First-principles data

Crystal, Space group, Case, Theory, Distance from B to O (the nearest O among the neighbors of B and of its starting site) [Å], Stretching force constant between B and O (the nearest O among the neighbors of B and of its starting site) [eV/Å²], Distance from B to O (the 2nd nearest O among the neighbors of B and of its starting site) [Å], Stretching force constant between B and O (the 2nd nearest O among the neighbors of B and of its starting site) [eV/Å²], Distance from B to O (the 3rd nearest O among the neighbors of B and of its starting site) [Å], Stretching force constant between B and O (the 3rd nearest O among the neighbors of B and of its starting site) [eV/Å²]
bixbyite In2O3, Ia-3, "B on In's site, C2-symmetric In site, charge +2, B relaxed off the site", r2SCAN, 1.46, 12.3, 1.50, 10.0, 1.51, 5.7